A lead-for-silicon substitution (PbSi) in α-quartz O2Si (P3221, #154) (M_tot = 1 μ_B at q = -1, M_tot = 0 μ_B at q = -2) was studied in r²SCAN (remark: one vibration describes it poorly; such barriers missed their lab check, and real ones can be far lower), where its Marcus capture barrier (hole capture at charge -2) equals 0.92 eV.
Within HSE06 on r²SCAN geometries, a metal with a share of the trapped electrons at interstitial H (charge -1; with two electrons trapped on metals) in amorphous InGaZnO4 (remark: such values missed their lab check, which had only other elements; a learned potential made the glass; some sites may ionize in a larger cell; some sites aren't minima in HSE06; most sites include a lasting rearrangement of the glass; most sites are probably less stable than at charge +1) is found to have a size of the quadrupole coupling C_Q of ¹¹⁵In (mean over 67 sites where that is In) of 285 MHz, a size of the quadrupole coupling C_Q of ¹¹⁵In (lowest of 67 sites where that is In) of 131 MHz, a size of the quadrupole coupling C_Q of ¹¹⁵In (highest of 67 sites where that is In) of 507 MHz, a scatter (1σ) of the size of the quadrupole coupling C_Q of ¹¹⁵In (over 67 sites where that is In) of 87 MHz, a size of the quadrupole coupling C_Q of ¹¹⁵In (mean over the 3 sites where it's bonded to 2 O) of 338 MHz and a size of the quadrupole coupling C_Q of ¹¹⁵In (mean over the 18 sites where it's bonded to 3 O) of 321 MHz.
Within LDA on r²SCAN+rVV10 geometries, an isolated slab with 8 metal-atom layers built from bulk P42/nmc HfO2 in the (100) orientation (orientation given for a 3.6 × 3.6 × 5.2 Å bulk cell, each surface with 1 NH in place of 1 O per 37 Å²) (remark: not checked against measurements; the film left that phase as it relaxed, and what it became depends on the search; rough, as the bare film leaves this phase) is found to have an energy change from the bare film (per O replaced by NH, taking up NH3 and giving off H2O, negative if favorable) of 1.093 eV.